formula	case	method	remark	log10 of the rate constant of crossing the barrier in s⁻¹ (from the adsorbed state, 25 °C)	log10 of the rate constant of crossing the barrier in s⁻¹ (from the adsorbed state, 250 °C)	log10 of the rate constant of crossing the barrier in s⁻¹ (from the adsorbed state, 600 °C)
α-cristobalite SiO2 cut along the (101) plane and hydroxylated to 4.9 Q³ Si–OH groups per nm²	etch step (*NH)2(*O)SiF + HF(g) + H2O(g) → (*NH)2SiF2 + *OH + H2O(g) (HF breaking the Si-O back bond, with H2O as the proton's relay; NH in place of two of the site's O neighbours), cell area 1.63 nm²	transition-state theory on r²SCAN+rVV10	this method missed its lab check on barriers; a lower path may exist	-20.0	-6.8	0.3